compound & symmetry & method & atomic volume [A^3/atom] \\
\hline
Hg2PoTe & P4/mmm, no. 123 & PET-MAD-S 1.6 (machine-learned potential) & 29.3 \\